At the MACE-MPA-0 (machine-learned potential) level, Mg2Ir2Si (P4/mbm, no. 127) shows a formation energy per atom of -0.5 eV/atom.

At the r2SCAN level, wurtsalt ZnZrN2 shows a formation energy per atom of -1.1 eV/atom.